Compound, Space group, Functional, Remark, Result
Ag4ICl3, Pm-3m, HLE16, -, hole conductivity effective mass (directional harmonic mean) 0.622 mₑ
MgBe3S2Te2, Amm2, r2SCAN, -, hole conductivity effective mass (directional harmonic mean) 0.455 mₑ
CdZn2HgTe4, "Pm, no. 6", PBEsol, -, hole conductivity effective mass (directional harmonic mean) 0.111 mₑ; Hill-averaged shear modulus GH 18.33 GPa; Young's modulus (Voigt–Reuss–Hill average) 48.47 GPa; highest Gamma-point phonon wavenumber of the calculated cell 179.8 cm-1; mixing enthalpy with respect to Pmm2 HgZn3Te4 and Pmm2 HgCd3Te4 3.414 meV per atom; Poisson's ratio from the Hill-averaged bulk and shear moduli 0.322
Bi3In4SbS4, "P1, no. 1", HSE06+D3(BJ), doubtful: it relaxed to a cell whose proportions differ from the given one's by over 8%, hole conductivity effective mass (directional harmonic mean) 0.340 mₑ; highest Gamma-point phonon wavenumber of the calculated cell 292.7 cm-1; mixing enthalpy with respect to C2/m InSbS and C2/m InBiS 0.275 meV per atom
Ge2Bi2STe4, R3m, LDA, -, hole conductivity effective mass (directional harmonic mean) 0.525 mₑ
GaAl2In3N6, "C2/m, no. 12", PBEsol, -, hole conductivity effective mass (directional harmonic mean) 0.577 mₑ; Hill-averaged shear modulus GH 124.3 GPa; Young's modulus (Voigt–Reuss–Hill average) 311.4 GPa; Poisson's ratio from the Hill-averaged bulk and shear moduli 0.252; longitudinal acoustic velocity (polycrystalline average) 7.216 km/s
Au3RbTe2, "P-3m1, no. 164", optPBE-vdW, doubtful: it relaxed to a cell whose proportions differ from the given one's by over 8%, hole conductivity effective mass (directional harmonic mean) 0.693 mₑ; Hill-averaged shear modulus GH 4.67 GPa; Young's modulus (Voigt–Reuss–Hill average) 12.50 GPa; elastic tensor component C11 17.23 GPa; elastic tensor component C12 10.63 GPa
InZnCsCl6, "P312, no. 149", r2SCAN, doubtful, hole conductivity effective mass (directional harmonic mean) 2.853 mₑ
Ga5P2As2Sb, I-4m2, PBEsol, -, hole conductivity effective mass (directional harmonic mean) 0.104 mₑ; Hill-averaged shear modulus GH 43.10 GPa; Young's modulus (Voigt–Reuss–Hill average) 107.5 GPa; elastic tensor component C11 136.9 GPa; elastic tensor component C12 25.16 GPa
ZnBe4Se5, "I-4m2, no. 119", r2SCAN, -, hole conductivity effective mass (directional harmonic mean) 0.410 mₑ
Zn2Cd2SSe3, "P3m1, no. 156", LDA, -, hole conductivity effective mass (directional harmonic mean) 0.232 mₑ
YSeF, "P-6m2, no. 187", LDA, -, hole conductivity effective mass (directional harmonic mean) 0.425 mₑ
AlInGa4P4Sb2, P1, vdW-DF-C09, doubtful, hole conductivity effective mass (directional harmonic mean) 0.145 mₑ
TiLuNO2, "I2_12_12_1, no. 24", PBEsol, -, hole conductivity effective mass (directional harmonic mean) 0.831 mₑ
Mg6SSe2Te3, "Pm, no. 6", r2SCAN+D4, -, hole conductivity effective mass (directional harmonic mean) 0.707 mₑ
Al3Ga2P3As2, "Imm2, no. 44", r2SCAN, -, hole conductivity effective mass (directional harmonic mean) 0.271 mₑ